Computed values

* Cu3GeTe4 (space group I-42m, no. 121), neutral v(Cu) center (site 1 of 2), supercell of 32 atoms: r2SCAN meta-GGA mean density of states in a window of roughly ±0.4 eV centred on EF 0.487 states/eV per atom
* AgLa4Zn3 (space group P4/mmm, no. 123), Zr(La) center (next to 4 Ag, 6 La and 4 Zn), 1/16 substitution: DFT-LDA mean density of states in a window of roughly ±0.4 eV centred on EF 0.943 states/eV per atom
* Ag2Ba5Sn (space group Fmmm, no. 69), neutral v(Sn) center, supercell of 32 atoms: HISS mean density of states in a window of roughly ±0.4 eV centred on EF 0.758 states/eV per atom
* MoNbSSe3 (space group Pmm2, no. 25), neutral Mo(Nb) center (next to 6 Se), supercell of 24 atoms: DFT-LDA mean density of states in a window of roughly ±0.4 eV centred on EF 0.475 states/eV per atom